crystal	space group	case	functional	remark	result
BaTiV2O8	C2/m	(110) surface, 4.7 Å film	HISS+SOC	-	calculated bandgap energy 4.9 eV
TlRbO	C2/m	(010) surface, d_slab = 11.0 Å	hybrid DFT (HSE06)	-	calculated bandgap energy 1.9 eV
ScLaMg6	P4/mmm	substitutional niobium impurity at the scandium site (Nb(Sc)), 1 out of 4	DFT (r2SCAN)	-	energy of substitution 1.8 eV
RuLaBa2O6	P-1	substitutional lutetium impurity at the barium site (Lu(Ba)), 1 out of 6	HISS	not the ground state; doubtful: differences from other cells or methods may come from unequal k-meshes, smearings or other settings	largest local spin magnetic moment μ_spin 1.993 μB